Computed values

interstitial H at the coincidence interface of tetragonal MoSi2(110) with O-terminated α-quartz SiO2(0001), one solute atom per 1.59 nm², matched at 9:7 surface cells, rotated by 19°, SiO2 strained by 4.4% and 4%
functional: PBEsol
remark: not checked against measurements; an idealized interface, with no sites tried inside the SiO2; the partner has distorted
interstitial segregation energy from bulk MoSi₂ at the lowest-energy segregation site (negative if exothermic): -1.71 eV